Calculated properties

When H2O2* → OOH* + H* on Rh(111) at an hfac precoverage of 1.3 nm⁻² (1.57 nm² cell, hfac: hexafluoroacetylacetonate) is calculated with r2SCAN+rVV10//rev-vdW-DF2 (remark: the same calculation in rev-vdW-DF2 missed its lab check on clean surfaces' barriers; an adsorbed state may be short-lived; only an estimate, as no saddle converged; the slab's lower magnetic state isn't used; a reactant or product has no intact minimum), the activation energy from the adsorbed reactant is 0.89 eV. When the reaction Ir(CH2CHCHCH2)(Cp)* → Ir(CH2CHCHCH2)* + (Cp)* on Ir(111) precovered with 5.6 CO per nm² (1.61 nm² cell) is calculated with rev-vdW-DF2 (remark: this method missed its lab check on clean surfaces' barriers; the saddle is mainly another motion than the bond's breaking), the activation energy from the adsorbed reactant is 0.92 eV. We ran rev-vdW-DF2 on the reaction N2H4* → 2 NH2* on Ru(0001) precovered with 1.9 chd per nm² (1.59 nm² cell, chd: 1,3-cyclohexadiene) (remark: this method missed its lab check on clean surfaces' barriers) and found that its activation energy from the adsorbed reactant is 0.26 eV and its reverse activation barrier from the separately adsorbed products is 2.18 eV.